Calculated properties

DFT-r2SCAN gives a MAX-phase V₂GaC(101̄0) slab a specific surface energy of 2.09 J/m2.
DFT-r2SCAN predicts that a Ta₂MoIr(211) slab (space group Fm3̄m) has a specific surface energy of 2.90 J/m2.
DFT-PBEsol gives a Sc₂Co₅GaB₂(210) slab (space group P4/mbm) (no spin) a specific surface energy of 2.74 J/m2.
r2SCAN+rVV10 predicts that the (111) surface of TiRhCu2 (space group I4/mmm) has a specific surface energy of 2.43 J/m2.
DFT-r2SCAN predicts that the (111) surface of Ti3SnC4 (space group Pm-3m) has a specific surface energy of 1.44 J/m2.
DFT-r2SCAN predicts that a Lu₁₇MnAl₆O₃₆(001) slab (space group P1) has a specific surface energy of 1.58 J/m2.
DFT-PBEsol predicts that a Nb₃Cu₂(001) slab (space group I4/mmm) has a specific surface energy of 2.18 J/m2.
DFT-r2SCAN predicts that a Co₂Ge(210) slab (space group Pnma) has a specific surface energy of 1.41 J/m2.
DFT-r2SCAN gives an YSi₂(130) slab (space group Cmcm) a specific surface energy of 0.72 J/m2.
DFT-r2SCAN predicts that a Sr₂₃Hf₄RuO₃₂(310) slab (space group Cmmm) has a specific surface energy of 1.01 J/m2.
DFT-r2SCAN gives the (116) surface of Mg3Ag7In2 (space group I4/mmm) a specific surface energy of 0.86 J/m2.
DFT-r2SCAN predicts that a Ta₄W₂Mo₃(011̄1) slab (space group P3̄m1) has a specific surface energy of 3.30 J/m2.
DFT-r2SCAN gives an In₄GeS₄(111) slab (space group Pa3̄) (remark: may be polar) a specific surface energy of 0.65 J/m2.
DFT-r2SCAN gives the (151) surface of LaSn2 (space group Cmmm) a specific surface energy of 0.64 J/m2.
r2SCAN+rVV10 gives the (102) surface of C2ONSF (space group Pca21) a specific surface energy of 0.14 J/m2.
DFT-r2SCAN predicts that a V₂Ru(112) slab (space group I4/mmm) has a specific surface energy of 3.28 J/m2.
DFT-r2SCAN predicts that an Y₁₆Al₁₅RuO₄₈(111̄) slab (space group P1̄) has a specific surface energy of 1.67 J/m2.
DFT-r2SCAN gives a Sr₂PdSn₆(001) slab (space group Cmce) a specific surface energy of 0.74 J/m2.
r2SCAN+D4 predicts that an AlGeTe(0001) slab (space group R3̄m) has a specific surface energy of 0.10 J/m2.
DFT-r2SCAN predicts that a B1 ScP(100) slab has a specific surface energy of 0.84 J/m2.
DFT-r2SCAN gives a Sr₅Rh₁₄B₁₀(105) slab (space group Fmmm) a specific surface energy of 1.72 J/m2.
DFT-r2SCAN predicts that a CaNi₄O₈(011̄2) slab (space group R3̄m) has a specific surface energy of 0.94 J/m2.
DFT-r2SCAN predicts that a Fe₃Sn₇(100) slab (space group Im3̄m) has a specific surface energy of 0.59 J/m2.
DFT-r2SCAN gives a Sc₃AlO₆(213̄1) slab (space group R3̄) a specific surface energy of 1.50 J/m2.
DFT-r2SCAN gives a Ta₃O₆N(001) slab (space group Cm) a specific surface energy of 1.00 J/m2.
DFT-r2SCAN gives a Ba₃SrNb₂O₉(101̄4) slab (space group P6₃/m) a specific surface energy of 0.80 J/m2.
DFT-r2SCAN predicts that a La₂NiMnO₆(010) slab (space group P2₁/c) has a specific surface energy of 1.43 J/m2.
r2SCAN+U+rVV10 gives a Cu₅V₂O₁₀(001) slab (space group P1̄) a specific surface energy of 0.62 J/m2.
r2SCAN+rVV10 gives a SO₂(013) slab (space group Aea2) (remark: may be polar) a specific surface energy of 0.34 J/m2.
DFT-r2SCAN gives a Be₈AlSn₇As₁₆(102) slab (space group I4̄) a specific surface energy of 0.81 J/m2.
DFT-r2SCAN predicts that a K₂Dy₄Cu₄Se₉(201̄) slab (space group C2/m) has a specific surface energy of 0.41 J/m2.
r2SCAN+rVV10 predicts that an Y₃CdO(221) slab (space group Pm3̄m) has a specific surface energy of 1.42 J/m2.